Simulation summary

## bare monoclinic HfO2(-111), band of the rock of CH3 bonded to Si (mixed with the antisymmetric Si-C stretch of CH3 bonded to Si; the 3rd highest in wavenumber of 3 such; one mode per cell) at the reacting site after the step SiMe2(NMe2)2 → SiMe2(NMe2)* + NMe2*, 1.3 nm² cell
rev-vdW-DF2 results
remark: not checked against measurements; the product may have lower forms
infrared band strength per cell for out-of-plane polarisation: 0.4 km/mol

## amorphous SiO₂ after drying, with 1.4 free OH/nm² and exposed, strained Si centers, C atom (in C3H8N; bonded to 3 H and N) of reacted Zr(NEtMe)4 (split into C9H24N3Zr (on O and Si) and C3H8N (on Si)), θ = 0.69 nm⁻²
PBEsol ΔSCF on r2SCAN+rVV10 geometries results
remark: not checked against measurements; one small patch, and a learned potential made the glass; the surface is metastable, as it has a lower form; other products may be lower
shift in C 1s binding energy from C bonded to 3 H and N in gas-phase Zr(NEtMe)4 (mean over 4 atoms): -0.40 eV